Calculated properties

Formula & Case & Theory & Remark & Result \\
\hline
amorphous In-Ga-Zn oxide (In:Ga:Zn = 1:2:1) & Ga atom (with a share of the trapped electrons; neighbours O at 1.86, 1.87 and 1.87 Å; nearest metal Ga at 2.58 Å; 1.6 Å from the defect) at an O vacancy (charge 0; the missing O was bonded to 2 Ga and 1 Zn; nearest metals Ga at 1.5 Å, Ga at 1.6 Å, Zn at 2.1 Å, Zn at 3.4 Å and Ga at 3.5 Å) & HSE06 on r2SCAN geometries & such values missed their lab check; a learned potential made the glass & ⁷¹Ga QCC (C_Q) 6.4 MHz; asymmetry parameter η of the electric field gradient tensor 0.39 \\
low-density amorphous InGaZnO4 (5.24 g/cm³) & Ga atom (bonded to 4 O at 1.83 to 1.85 Å), defect-free, quenched sample 3 & LAK on r2SCAN geometries & such values missed their lab check; a learned potential made the glass & ⁷¹Ga QCC (C_Q) -11.6 MHz \\
Ga2O3 (amorphous) & Ga atom (bonded to 4 O; 3.44 Å from the defect) at an O vacancy holding one H (charge -1; as H on metal; the missing O was bonded to 3 Ga; nearest metals Ga at 1.6 Å, Ga at 1.9 Å, Ga at 2.4 Å, Ga at 3.2 Å and Ga at 3.5 Å) & r2SCAN & such values missed their lab check; a learned potential made the glass; metals trap two of the electrons, and in HSE06 such forms are almost never as stable as charge +1 & ⁷¹Ga QCC (C_Q) 19.4 MHz; asymmetry parameter η of the electric field gradient tensor 0.09 \\
amorphous oxide with a metal composition of In:Ga:Zn = 1:3:6 & Ga atom (bonded to 4 O at 1.81 to 1.90 Å), defect-free, quenched sample 1 & HSE06 on r2SCAN geometries & such values missed their lab check; a learned potential made the glass & ⁷¹Ga QCC (C_Q) -19.9 MHz \\
amorphous oxide with a metal composition of In:Ga:Zn = 3:1:2 & Ga atom (bonded to 4 O at 1.84 to 1.88 Å), defect-free, quenched sample 3 & HSE06 on r2SCAN geometries & such values missed their lab check; a learned potential made the glass & ⁷¹Ga QCC (C_Q) 14.9 MHz \\
amorphous indium-gallium oxide (1:2 In:Ga) & Ga atom (bonded to 5 O at 1.89 to 2.01 Å), defect-free, quenched sample 2 & r2SCAN with semicore states & such values missed their lab check; a learned potential made the glass; the sign means little, as η is near 1 & ⁷¹Ga QCC (C_Q) 15.1 MHz \\
amorphous gallium-zinc oxide (1:2 Ga:Zn) & Ga atom (bonded to 4 O; 2.46 Å from the defect) at interstitial H (charge +1; as a hydroxyl; nearest metals Zn at 2.3 Å, Zn at 2.4 Å, Ga at 2.5 Å, Zn at 2.5 Å and Zn at 2.6 Å) & LAK on r2SCAN geometries & such values missed their lab check; a learned potential made the glass & ⁷¹Ga QCC (C_Q) -11.1 MHz \\
amorphous oxide with a metal composition of In:Ga:Zn = 4:2:3 & Ga atom (bonded to 4 O; 3.45 Å from the defect) at an O vacancy (charge 0; the missing O was bonded to 1 In, 1 Ga and 1 Zn; nearest metals Ga at 1.5 Å, Zn at 1.6 Å, In at 2.1 Å, In at 3.2 Å and In at 3.4 Å) & HSE06 on r2SCAN geometries & such values missed their lab check; a learned potential made the glass; the sign means little, as η is near 1 & ⁷¹Ga QCC (C_Q) -9.1 MHz \\
amorphous In-Ga-Zn oxide (In:Ga:Zn = 5:1:6) & Ga atom (bonded to 4 O at 1.81 to 1.87 Å), defect-free, quenched sample 1 & HSE06 on r2SCAN geometries & such values missed their lab check; a learned potential made the glass; the sign means little, as η is near 1 & ⁷¹Ga QCC (C_Q) -13.1 MHz \\
amorphous gallium-zinc oxide (1:1 Ga:Zn) & Ga atom (bonded to 3 O; to 4 O without the defect; 2.52 Å from the defect) at an O vacancy (charge +2; the missing O was bonded to 2 Ga and 2 Zn; nearest metals Ga at 2.5 Å, Zn at 2.6 Å, Zn at 3.0 Å, Ga at 3.1 Å and Zn at 3.1 Å) & HSE06 on r2SCAN geometries & such values missed their lab check; a learned potential made the glass & ⁷¹Ga QCC (C_Q) 63.9 MHz \\
amorphous In-Ga-Zn oxide (In:Ga:Zn = 1:4:1) & Ga atom (with a share of the trapped electrons; neighbours O at 1.89, 1.97 and 1.99 Å; nearest metal Zn at 2.37 Å; 2.51 Å from the defect) at interstitial H (charge -1; as a hydroxyl; nearest metals Ga at 2.4 Å, Ga at 2.4 Å, Ga at 2.4 Å, Ga at 2.5 Å and Ga at 2.8 Å) & HSE06 on r2SCAN geometries & such values missed their lab check; a learned potential made the glass; it may ionize in a larger cell; metals trap two of the electrons, and in HSE06 such forms are almost never as stable as charge +1 & ⁷¹Ga QCC (C_Q) -30.5 MHz; asymmetry parameter η of the electric field gradient tensor 0.17 \\
amorphous indium-gallium oxide (1:1 In:Ga) & Ga atom (bonded to 4 O at 1.80 to 1.89 Å) (the lower in coupling of 2 such), defect-free, quenched sample 4 & r2SCAN & such values missed their lab check; a learned potential made the glass & ⁷¹Ga QCC (C_Q) -16.1 MHz; asymmetry parameter η of the electric field gradient tensor 0.69 \\